DFT results

compound	space group	system	method	substitution energy E_sub [eV]
orthorhombic Ti4CN	Cmmm	Sn(Ti) (next to 2 C and 1 N), 1 in 16	PET-OMAD-S (machine-learned potential)	3.00
tetragonal HgCdBr4	P-4m2	Li(Cd), under +2% of biaxial strain in the (001) plane, 1 in 4	MACE-MPA-0+D3(BJ) (machine-learned potential)	-0.27
TiCrP	P-62m	Mn substituting for Cr, 1 in 9	PET-OMat-S (machine-learned potential)	-0.29
Ti3C2Ge	P63/mmc	Zr substituting for Ti (6-fold site), 1 in 24	PET-OMat-S (machine-learned potential)	0.43